First-principles data

ZrO2 (P42/nmc), +0.75% biaxial strain in the (110) plane | PET-OMAD-S (machine-learned potential) | elastic strain energy: 1.554 meV per atom | average in-plane normal stress (+ tensile, − compressive): 2.899 GPa